DFT results

Within hybrid DFT (HSE06), KYSiSe4 in P21 is found to have a computed minimum direct band gap of 3.19 eV and a computed band-gap energy (incl. SOC) of 3.04 eV. Tl9SmTe6 in I4/m was studied in hybrid DFT (HSE06) (remark: 4f levels left out), where its computed minimum direct band gap equals 1.07 eV.